Calculated properties

We ran r²SCAN + SOC on MnCrNbO6 [P42nm] and found that its m_orb(Mn) for M ∥ c is -0.014 μB and its m_orb(Mn) for M ∥ a is -0.015 μB. When Mn2La3N5 [Immm] is calculated with r²SCAN + SOC, the orbital moment of Mn with magnetisation in the [1 0.02 0] direction is -0.007 μB and the m_orb(Mn) for M ∥ c is 0.002 μB. When InVTi2 [P4/mmm] is calculated with r²SCAN + SOC, the m_orb(Ti) for M ∥ a is -0.008 μB. When TcRb2Cl6 [I4/mmm] is calculated with r²SCAN + SOC, the m_orb(Tc) for M ∥ c is -0.019 μB and the m_orb(Tc) for M ∥ a is -0.019 μB. We ran r²SCAN + SOC on PdMnNaO4 [Imma] and found that its orbital magnetic moment of manganese with spins along the b axis is -0.002 μB. We ran r²SCAN + SOC on PtIrFe2 [I4/mmm] and found that its m_orb(Fe) for M ∥ a is 0.075 μB. When Ir3MnSc2Si4 [P-4m2] is calculated with r²SCAN + SOC, the orbital magnetic moment of scandium with spins along the b axis is 0.012 μB and the orbital magnetic moment of manganese with spins along the b axis is 0.066 μB. When VBr2Cl [Cmcm] is calculated with r²SCAN + SOC, the m_orb(V) for M ∥ a is -0.031 μB.